Calculated properties

Within r2SCAN ΔSCF on r2SCAN+rVV10 geometries, a C atom (in C5MoO5; bonded to O and Mo, and to Pt of the surface; one of 3 alike) of reacted Mo(CO)6 (split into C5MoO5 (on Pt) and CO (on Pt)) on clean (111) surface of platinum (θ = 0.94 nm⁻²) (remark: its lab check passed, but had no case like this; other products may be lower) is found to have a C 1s core-level binding energy relative to EF (calibrated against one experimental peak) of 285.31 eV.
Within HSE06, the hydrogen-nitrogen pair (H_{i}–N_{As}) in zinc-blende GaAs [F-43m, #216] (net spin moment: 0 μB for charge +1, 1 μB for charge 0) (remark: such values missed their lab check) is found to have a Franck–Condon relaxation energy in charge state +1 after a vertical transition from charge state 0 of 0.45 eV, a dimensionless Huang–Rhys coupling constant S for the defect relaxing in charge state +1 from its charge 0 geometry of 30, an effective phonon energy ħΩ in charge state +1, along the +1/0 configuration coordinate of 15 meV, a Franck–Condon relaxation energy in charge state 0 after a vertical transition from charge state +1 of 0.34 eV, a dimensionless Huang–Rhys coupling constant S for the defect relaxing in charge state 0 from its charge +1 geometry of 21 and an effective phonon energy ħΩ in charge state 0, along the +1/0 configuration coordinate of 16 meV.
adsorbed Si atom on Ir(100) was studied in rev-vdW-DF2 (remark: this method missed its lab check), where its formation energy relative to SiH4(g) and H2(g) equals -2.47 eV.
Within TASK, oxygen-vacancy–fluorine complex near the interface of an amorphous Al2O3 film on amorphous SiO2 (1.7 Å from interface 1 on the amorphous SiO2 side) (remark: one site in one model; includes a wider rearrangement of the stack; the same calculation in HSE06 missed its lab check) is found to have a (+1/-1) charge transition level above the a-Al2O3 VBM of 4.21 eV.
The reaction Ga-N-H* + AlMe3 → Ga-N-AlMe2* + CH4 (next cycle's ligand exchange; following N-H* + GaMe3 → N-GaMe2* + CH4 and then N-GaMe2* + NH3 → N-GaMe(NH2)* + CH4 and then N-GaMe(NH2)* + NH3 → N-Ga(NH2)2* + CH4; the grafted Ga is bonded to one N and one NH2 of the surface) on β-Si3N4(0001) surface with 6.0 NH2/nm² and 6.0 NH/nm² (slab area 1.50 nm² per cell) was studied in r2SCAN+rVV10 (remark: charges from the smooth valence density), where its net Bader charge of the reacting N at the TS equals -1.63 e, its net Bader charge of the reacting H at the TS equals 0.31 e, its net Bader charge of the reacting Al at the TS equals 2.32 e and its net Bader charge of the reacting C at the TS equals -0.48 e.
Ba-doped polar orthorhombic Hf0.5Zr0.5O2 (Pca2₁) with Ba on 3.12% of cation sites and charge-compensating vacancies on 1.56% of O sites (in-plane lattice fixed to the polar phase's (111) plane at +2% biaxial strain, most stable orientation of this phase, one Zr16Hf15BaO63 special quasirandom structure) was studied in r2SCAN+rVV10, where its effective coordination number around O equals 3.3 and its mean bond length of oxygen atoms equals 2.145 Å.
Carbon-site palladium in TiC [Fm-3m, #225] (Δμi ≤ 0 and vacancy E_f ≥ 0 as the only bounds on the rich limits, no limits from other compounds) was studied in optB86b-vdW on r2SCAN geometries (remark: not checked against measurements), where its solution energy of Pd under Ti-rich conditions, relative to bulk Pd equals 3.59 eV and its solution energy of Pd under C-rich conditions, relative to bulk Pd equals 4.45 eV.
Within PBEsol ΔSCF on r2SCAN+rVV10 geometries, a C atom (bonded to O and Co, and to N of the surface) of intact adsorbed CoCp(CO)2 on clean GaN(10-10) (θ = 1.01 nm⁻²) (remark: not checked against measurements; less sure, as electrons probably drifted into a level that the hole pulls down) is found to have a core-level C 1s binding-energy shift (relative to C bonded to O and Co in gaseous CoCp(CO)2) of -0.89 eV.
Within harmonic transition-state theory on RPBE//rev-vdW-DF2, CH3CHNCH3(ads) → CH3CNCH3(ads) + H(ads) on Al/Cu-terminated η2-CuAl(001) in the b < c < a axis setting is found to have a log10 of the rate constant of the forward reaction in s⁻¹ at 200 °C of 10.3, a log10 of the rate constant of the forward reaction in s⁻¹ at 300 °C of 10.8, a log10 of the rate constant of the forward reaction in s⁻¹ at 400 °C of 11.2, a log10 of the reverse reaction rate per site in s⁻¹ at unit coverages and 300 °C of 8.5 and a log10 of the probability of reaction per surface impingement from the gas at 300 °C of -1.2.
Within HSE06, Al on Mg's site next to Ti on Mg's site in MgO [Fm-3m] (charge +1, spin 1, about C2v symmetry, nucleus: O with 5 Mg at 2.05 to 2.11 Å and 1 Ti at 2.17 Å, 2.17 Å from the atom with the most spin, mean of 2 alike) is found to have a ¹⁷O A-tensor eigenvalue of smallest magnitude of 1.33 MHz, a ¹⁷O A-tensor eigenvalue of intermediate magnitude of -2.11 MHz, a principal component of A(¹⁷O) with the largest absolute value of 3.84 MHz and a core spin-polarisation contribution to A_iso(¹⁷O) of 1.26 MHz.
A surface Si atom (bonded to 3 Co and Si, and to N of the adsorbate; 0.1 Å above the adsorbate-free surface's top heavy atom) beside intact adsorbed Al(NMe2)3 on bare CoSi2(111), ending in a Si-Co-Si trilayer (coverage 0.91 per nm²) was studied in r2SCAN on r2SCAN+rVV10 geometries, where its initial-state Bader charge of Si (no core hole) equals 0.95 e and its Bader charge on core-ionised Si, counting the hole's positive charge equals 0.08 e.
Within TASK on r2SCAN geometries, Zn-site-doped InGaZnO4 (R3m, Sc/(Sc + Zn) = 6.25 at.%, N_Sc = 7.7×10²⁰ cm⁻³) (gallium and zinc occupying different crystal layers, neutral dopant superlattice, r2SCAN cell parameters of the undoped host, SOC excluded) (remark: not checked against measurements) is found to have a free-electron density normalized to the dopant density (n/N_dop) of 1.